Computed values

compound & space group & functional & remark & formation energy [eV per atom] \\
\hline
LiYAg₂P₂ & P-3m1, #164 & vdW-DF2 & doubtful: it includes the strain energy of another functional's geometry & -0.56 \\
ZrNb$_2$CN$_2$ & I4mm & PET-MAD-S 1.6 (machine-learned potential) & - & -1.28 \\
MoTa4NbC6 & P3m1 & optB86b-vdW & - & -0.56 \\
Ta$_2$GaC & R-3m & HSE06 hybrid DFT & - & -0.54 \\